First-principles data

| Compound | System | Theory | Remark | Average length of the stretching bonds [Å] |
|---|---|---|---|---|
| α-cristobalite SiO2(101) with 4.9 single silanols per nm² | band of the symmetric Si-O stretch of O bonded to two Si (mixed with the symmetric Si-O stretch of O bonded to C and Si; skeletal bend at Si bonded to four O; one mode per cell) at the reacting site after the step O-H* + Si(nPr)(OMe)3 → O-Si(OMe)3* + C3H8, 1.6 nm² cell | PBEsol | the product may have lower forms | 1.622 |